First-principles data

[HSE06, on the structure from r2SCAN+U, of the electrons alone, at long wavelengths] fresnoite-type V3Rb2O8: refractive index = 1.762, birefringence = 0.198